Simulation summary

[r2SCAN] La3Ni2Ru4 (space group P-1): average QTAIM charge of La = 1.24 e, average QTAIM charge of Ni = -0.47 e, average QTAIM charge of Ru = -0.70 e
[r2SCAN] TiCrGe (space group P-62m, No. 189): average QTAIM charge of Ti = 1.26 e, average QTAIM charge of Cr = 0.29 e, average QTAIM charge of Ge = -1.55 e
[r2SCAN] Sc3Ru3SiSb2 (space group P-62m): average QTAIM charge of Sc = 1.56 e, average QTAIM charge of Ru = -0.84 e, average QTAIM charge of Si = 0.10 e, average QTAIM charge of Sb = -1.14 e
[r2SCAN] Y6Fe2Zn (space group Immm, No. 71): average QTAIM charge of Y = 1.01 e, average QTAIM charge of Fe = -1.92 e, average QTAIM charge of Zn = -2.22 e
[r2SCAN+U] AlCrNbO6 (space group P42nm): average QTAIM charge of Al = 2.60 e, average QTAIM charge of Cr = 2.12 e, average QTAIM charge of Nb = 2.93 e, average QTAIM charge of O = -1.27 e
[r2SCAN] Hf2V3W (space group R-3m, No. 166): average QTAIM charge of Hf = 1.11 e, average QTAIM charge of V = -0.09 e, average QTAIM charge of W = -1.95 e
[r2SCAN] GdNi (space group Cmcm, No. 63): average QTAIM charge of Gd = 1.27 e, average QTAIM charge of Ni = -1.27 e
[r2SCAN] PdZn3 (space group Pmmn, No. 59): average QTAIM charge of Pd = -0.68 e, average QTAIM charge of Zn = 0.23 e
[r2SCAN+U] super-tetragonal BFO: average QTAIM charge of Bi = 1.95 e, average QTAIM charge of Fe = 1.85 e, average QTAIM charge of O = -1.27 e
[r2SCAN+rVV10] Rb2CePaSe4 (space group P2/m, No. 10): average QTAIM charge of Rb = 0.78 e, average QTAIM charge of Ce = 1.75 e, average QTAIM charge of Pa = 1.95 e, average QTAIM charge of Se = -1.32 e
[r2SCAN] Zr3Co8Au (space group P3m1, No. 156): average QTAIM charge of Zr = 1.51 e, average QTAIM charge of Co = -0.45 e, average QTAIM charge of Au = -0.93 e
[r2SCAN] BaP6N12H4 (space group Fmm2, No. 42): average QTAIM charge of Ba = 1.63 e, average QTAIM charge of P = 3.67 e, average QTAIM charge of N = -2.12 e, average QTAIM charge of H = 0.45 e